Experimentally, unstrained SiO2 (phase not stated) has a band gap of 9.0 eV (indirect). According to SCAN+rVV10, SiO2 (space group I-42d, #122) (uniaxial strain ε = +2% along [110]) has a calculated band gap of 6.38 eV.
According to M06, Mg3BN3 (space group P4/mmm, #123) (uniaxial strain ε = -2.4% along [110]) has a calculated band gap of 2.50 eV.
According to LDA, KLaSe2 (space group R-3m) (on the lattice of RbLaSe2) has a calculated band gap of 2.15 eV.
At the HISS+SOC level, Ca2SnTe3 (space group Immm) (+2% uniaxial strain along [010], other dimensions held) shows a calculated band gap of 1.57 eV.